r2SCAN run on Sc7As3S6(0001) surface (P-31m, trigonal) finished: surface energy γ = 0.7 J m⁻²
r2SCAN run on Zr6Ru6OsAl(3-2-12) surface (R-3, rhombohedral) finished: surface energy γ = 2.4 J m⁻²
r2SCAN run on Y3Hf5N9 (Cm), (100) surface finished: surface energy γ = 1.4 J m⁻²
r2SCAN run on BaCaAgIO6 (Pc), (010) surface finished: surface energy γ = 0.7 J m⁻²
r2SCAN run on andalusite (Al2SiO5), (110)-oriented surface finished: surface energy γ = 0.8 J m⁻²
r2SCAN+rVV10 run on Si3O3(PO4)2(0001) surface (P-3c1, trigonal), another termination (remark: may be polar) finished: surface energy γ = 2.8 J m⁻²
r2SCAN run on La3Mg3Ni2Zn(30-31) surface (P-62m, hexagonal), treated as non-magnetic finished: surface energy γ = 0.9 J m⁻²
r2SCAN run on Li2Ga2TiGeO8(10-10) surface (R3, rhombohedral) finished: surface energy γ = 1.2 J m⁻²
PBEsol run on PaZrBi(001) surface (I4/mmm, tetragonal) finished: surface energy γ = 0.8 J m⁻²
r2SCAN run on NdNiSi2(131) surface (Cmcm, orthorhombic), treated as non-magnetic finished: surface energy γ = 1.4 J m⁻²
r2SCAN run on Ta4GeC3(10-11) surface (P63/mmc, hexagonal) finished: surface energy γ = 2.1 J m⁻²
r2SCAN run on Ni2Pt2H(0001) surface (R-3m, rhombohedral) finished: surface energy γ = 1.2 J m⁻²
r2SCAN run on Ca2AlTaO6(2-1-13) surface (R3, rhombohedral) finished: surface energy γ = 1.1 J m⁻²
r2SCAN run on α-alumina(01-12) surface finished: surface energy γ = 1.9 J m⁻²; vs experiment: Al2O3 (R-3c): mean surface energy = 1 J/m² (from equilibrium with liquid nickel, sessile drop)
r2SCAN run on Na3CaTi4Si8O24 (P2), (100) surface finished: surface energy γ = 1.2 J m⁻²
r2SCAN run on CaMn2As2(11-21) surface (P-3m1, trigonal) finished: surface energy γ = 1.2 J m⁻²
r2SCAN+rVV10 run on Cs2B4C5N3(0001) surface (R-3m, rhombohedral) finished: surface energy γ = 0.1 J m⁻²
r2SCAN run on Pt3Ga2Si4(113) surface (P4/mbm, tetragonal) finished: surface energy γ = 1.2 J m⁻²
r2SCAN+rVV10 run on MgRh3Be(211) surface (Pm-3m, cubic) finished: surface energy γ = 1.4 J m⁻²
r2SCAN run on SnGe20Si11 (I-42m), (100) surface (remark: may be polar) finished: surface energy γ = 1.3 J m⁻²
r2SCAN run on Pd5GeTe2(001) surface (I4/mmm, tetragonal) finished: surface energy γ = 0.2 J m⁻²
r2SCAN run on SiAs2O5(104) surface (Pbcm, orthorhombic) finished: surface energy γ = 0.1 J m⁻²
r2SCAN run on MnGa15As15Se(10-1) surface (Cm, monoclinic) finished: surface energy γ = 0.5 J m⁻²
r2SCAN run on InGa3N4 (Pmn21), (010) surface finished: surface energy γ = 1.7 J m⁻²
r2SCAN run on Li4CaMg2Ge2N6(001) surface (P-1, triclinic) finished: surface energy γ = 1.0 J m⁻²
r2SCAN+rVV10 run on Sc5SbTe5(101) surface (C2/m, monoclinic) finished: surface energy γ = 0.6 J m⁻²
r2SCAN run on ordered Ta1.5Nb0.5WRe2(114) surface (I4/mmm, tetragonal) finished: surface energy γ = 3.8 J m⁻²
r2SCAN run on Ca2MgTeO6 (P21/c), (111) surface finished: surface energy γ = 1.5 J m⁻²
r2SCAN run on modified spinel magnesium orthosilicate(001) surface finished: surface energy γ = 1.5 J m⁻²
r2SCAN run on Fe2GaB2(041) surface (Cmmm, orthorhombic) finished: surface energy γ = 1.7 J m⁻²
r2SCAN run on CoNiSi2(111) surface (Pmn21, orthorhombic) finished: surface energy γ = 2.1 J m⁻²
r2SCAN+rVV10 run on LaGe2 (lanthanum digermanide) (P6/mmm, hexagonal), (10-11)-oriented surface finished: surface energy γ = 0.7 J m⁻²